DFT results

The reaction SiH2Cl2(g) → SiHCl2* + H* (dissociative adsorption) at the two atoms of one dimer (bare Si and bare Si) on Br-terminated Si(001)-(2×1) except at the reaction site (periodic surface cell, 2.36 nm²) was studied in r2SCAN+rVV10, where its zero-point vibrational energy (ZPVE) correction to the barrier height, measured from the adsorbed state equals -0.03 eV, its zero-point vibrational contribution to the energy of the activated complex, relative to the separated reactants equals -0.01 eV, its ZPE correction to the adsorption energy of the unreacted adsorbed state equals 0.02 eV and its ZPE correction to the reaction energy, separated reactants → product equals 0.03 eV.